rev-vdW-DF2//r2SCAN+rVV10 run on bare Ru(0001), reaction Ru(EtCp)2 → C14H17Ru* + H* (by C-H scission; Ru(EtCp)2 = bis(ethylcyclopentadienyl)ruthenium) at a full inhibitor layer of (3-aminopropyl)triethoxysilane (bound by APTES → SiC9H22NO3* + ½ H2; 1.3 per nm²), less one molecule per cell,, 1.57 nm² cell (remark: not checked against measurements) finished: reaction energy with the products still adsorbed, referenced to the separated reactants = -1.80 eV
optB88-vdW//r2SCAN+rVV10 run on OH-terminated amorphous SiO2 (4.1 OH nm⁻²), reaction O-[C3H9Si]* + Mo(MeCp)(CO)2(NO) → O-Mo(CO)2(NO)* + [C3H9Si]MeCp (Mo(MeCp)(CO)2(NO) = dicarbonyl(methylcyclopentadienyl)(nitrosyl)molybdenum) at a full inhibitor layer of (dimethylamino)trimethylsilane (bound by SiMe3(NMe2) + H* → SiC3H9* + C2H7N; 2.8 per nm²), less one molecule per cell,, 1.45 nm² cell (remark: not checked against measurements; a higher saddle may lie on the way; an unconfirmed saddle; one patch of a glass that a learned potential made; the slab has a lower form) finished: ΔE_TS (vs. separated reactants) = 2.77 eV, activation energy E_a referenced to the adsorbed state = 3.72 eV
r2SCAN+rVV10 run on OH-terminated amorphous HfO2 (6.7 OH nm⁻²), reaction Hf(NMe2)4 → HfC8H24N4(H)* (in which the surface's O-H bond parts, with what it took from the surface in brackets; Hf(NMe2)4 = tetrakis(dimethylamido)hafnium) at a full inhibitor layer of isopropanol (bound by iPrOH + OH* → C3H7O* + H2O; 5.0 per nm²), 1.19 nm² cell (remark: one patch of a glass that a learned potential made) finished: interatomic distance between the reacting nitrogen and hydrogen atoms at the transition state = 1.31 Å, interatomic distance between the reacting oxygen and hydrogen atoms at the transition state = 1.27 Å
optB88-vdW//r2SCAN+rVV10 run on bare Cu(111), reaction HfCp(NMe2)3 → Hf(C5H5)(NMe2)2* + NMe2* (HfCp(NMe2)3 = (cyclopentadienyl)tris(dimethylamido)hafnium) at a full inhibitor layer of octylphosphonic acid (bound by OctPO3H2 → PC8H18O3* + ½ H2; 5.4 per nm²), less one molecule per cell,, 1.48 nm² cell (remark: not checked against measurements; a surface atom is drawn up, over an unknown barrier; from a constrained structure, not a true saddle; the inhibitors move aside, over an unknown barrier; the reference layer relaxed to a lower form) finished: ΔE_TS (vs. separated reactants) = 3.70 eV, activation energy E_a referenced to the adsorbed state = 4.52 eV, shift of the transition-state energy by the inhibitor, inhibited less uninhibited surface, each at its best site = 4.10 eV